Calculations on a (11-20)-oriented surface of mercury zinc sulfide HgZnS2 [R3m, No. 160] (5.9 Å film) with DFT-PBEsol yield an avg. NN distance r_NN of 2.322 Å, a slab thickness d between the centres of the outermost atoms of 4.482 Å and a minimum nearest-neighbour distance of 2.256 Å.
With SevenNet-l3i5 (machine-learned potential), we obtain for the (110) surface of B19 TiAu [Pmma] (7.3 Å film) an E_surf of 1.1 J/m^2.
Calculations on L12 NiFe3 with EAM (force field) yield a cell volume per atom of 12 Å3/atom.
With WC, we obtain for W_Ta (site 2 of 2) in calcium zirconium tantalum oxide CaZrTa2O8 [C2, No. 5] (1 in 4) a total magnetization of the cell of 1 Bohr magnetons and a maximum atom-resolved spin moment of 0.673 Bohr magnetons.
Calculations on a (11-20)-oriented surface of Al2PAs [R3m, No. 160] (4.0 Å film) with DFT-r2SCAN (remark: doubtful: it includes the strain energy of another functional's geometry) yield an E_surf of 0.7 J/m^2.
Calculations on Al2Ga4N4SbP [Cm, No. 8] with DFT-r2SCAN (remark: doubtful: it includes the strain energy of another functional's geometry) yield a formation enthalpy of -0.4 eV atom⁻¹.
Calculations on B_N (next to 6 Zr) in Zr2Hf2CN3 [R3m, No. 160] (1 in 12) with DFT-PBEsol yield an energy of substitution of 2.7 eV.
With DFT-PBEsol, we obtain for a (100)-oriented surface of tungsten molybdenum silicide W2MoSi6 [C2/m, No. 12] (11.8 Å film) a near-Fermi-level density of states (DOS, window half-width ≈ 0.2 eV) of 0.348 states/eV per atom.